{"formula": "SiO2(101) (α-cristobalite, single SiOH: 4.9 nm⁻²)", "case": "C atom (in C6H17HfN2O; bonded to 3 H and N; 3.1 Å above the adsorbate-free surface's top heavy atom) of the adsorbed product of the step O-Hf(NEtMe)3* + H2O → O-Hf(NEtMe)2(OH)* + HNEtMe (earlier: Hf(NEtMe)4 binds at O-H and loses NEtMe as HNEtMe), coverage 0.61 per nm²", "xc": "r2SCAN+rVV10", "remark": "the product may have lower forms", "bond length C-H [Å]": 1.10, "bond length C-N [Å]": 1.45}
{"formula": "clean Si(100)-p(2×2) with buckled dimers", "case": "C atom (in CH3AlCl; bonded to 3 H and Al) of reacted AlMe2Cl (split into CH3AlCl (on Si) and CH3 (on Si)), coverage 0.85 per nm²", "xc": "r2SCAN+rVV10", "remark": "other products may be lower", "bond length C-H [Å]": 1.09, "bond length C-Al [Å]": 1.95, "height above the adsorbate-free surface's top heavy atom [Å]": 2.0}